DFT results

Sr₃Zn₂Ge₂ in C2/m
functional: DFT (r2SCAN)
elastic tensor component C46: 0.6 GPa

BaRu6O12 in P4/n
functional: DFT (r2SCAN)
elastic tensor component C16: -18.9 GPa